## Sr<sub>3</sub>Si<sub>2</sub>As<sub>4</sub>(001) surface (C2/c, monoclinic), 9.3 Å film
DFT-LDA results
electron affinity: 3.1 eV

## PdHf<sub>2</sub>H<sub>2</sub>(101) surface (I4/mmm, tetragonal), 12.2 Å film
GGA-PBEsol results
work function φ: 3.8 eV

## Ir<sub>3</sub>V (P6<sub>3</sub>/mmc, hexagonal)
r²SCAN results
B<sub>0</sub>: 350 GPa

## SnPt<sub>5</sub>P (P4/mmm, tetragonal), neutral tin monovacancy, 28-atom cell, from the pure elements
r2SCAN+SOC results
remark: doubtful: it includes the strain energy of another functional's geometry
ΔE<sub>f</sub>: 1.1 eV